According to r2SCAN, trigonal In5AlP4As2 [P3m1] (+2% equibiaxial strain in (11-20)) has an energy difference ΔE with respect to the unstrained lattice of 8.485 meV per atom and an average in-plane stress (σ_xx + σ_yy)/2 (tensile > 0) of 2.597 GPa.
According to r2SCAN, tetragonal Cd3Hg2S3Te2 [I-4m2] (ε = +2.4% along [001], all other strain components zero) has an energy difference ΔE with respect to the unstrained lattice of 2.666 meV per atom and a uniaxial stress (tension positive) of 1.371 GPa.
At the PBEsol+D3 level, tetragonal carbon diselenide [P42/mnm] (shear strain of +0.75% between the [110] and [001] directions) shows an energy difference ΔE with respect to the unstrained lattice of 0.056 meV per atom and a shear stress σ_s of 0.045 GPa.
According to r2SCAN, D024 TiPt3 [P63/mmc] (+1.5% biaxial strain in the (10-10) plane, other dimensions held) (remark: doubtful) has an energy difference ΔE with respect to the unstrained lattice of 11.81 meV per atom.
According to r2SCAN, Hg2GeTe4 [I-4] (-3% biaxial strain in the (100) plane, other dimensions held) has an energy difference ΔE with respect to the unstrained lattice of 13.27 meV per atom and an average in-plane stress (σ_xx + σ_yy)/2 (tensile > 0) of -2.217 GPa.
At the PET-MAD-S 1.6 (machine-learned potential) level, rhombohedral silver oxide [R-3m] (+1.2% equibiaxial strain in (0001)) shows an energy difference ΔE with respect to the unstrained lattice of 1.114 meV per atom and an average in-plane stress (σ_xx + σ_yy)/2 (tensile > 0) of 1.012 GPa.
According to PBEsol, Sn2Ge3Se2Te3 [Imm2] (+3% uniaxial strain along [001], other dimensions held) has an energy difference ΔE with respect to the unstrained lattice of 3.953 meV per atom and a uniaxial stress (tension positive) of 1.520 GPa.
At the r²SCAN+D3(BJ) level, orthorhombic In2B3N4As [Imm2] (+4.5% biaxial (001) strain at constant perpendicular cell length) shows an energy difference ΔE with respect to the unstrained lattice of 46.05 meV per atom and an average in-plane stress (σ_xx + σ_yy)/2 (tensile > 0) of 13.41 GPa.
According to PET-OMAD-S+D3(BJ) (machine-learned potential), trigonal Ca2PbCl6 [P-31m] (-1.5% equibiaxial strain in (0001)) has an energy difference ΔE with respect to the unstrained lattice of 1.748 meV per atom and an average in-plane stress (σ_xx + σ_yy)/2 (tensile > 0) of -0.700 GPa.
According to EAM (force field), monoclinic FeCoPd4Ni10 [C2/m] (uniaxial strain ∥ [010]: -0.5%) has an energy difference ΔE with respect to the unstrained lattice of 0.140 meV per atom and a uniaxial stress (tension positive) of -0.725 GPa.
According to PET-OMat-S+D3(BJ) (machine-learned potential), rhombohedral Sb2Se2Te [R3m] (shear strain of +2.25% between the [11-20] and [1-100] directions) has an energy difference ΔE with respect to the unstrained lattice of 1.124 meV per atom and a shear stress σ_s of 0.559 GPa.
At the PBEsol level, trigonal Ga4Al2PSb5 [P3m1] (uniaxial strain ∥ [1-100]: +0.75%) shows an energy difference ΔE with respect to the unstrained lattice of 0.273 meV per atom and a uniaxial stress (tension positive) of 0.562 GPa.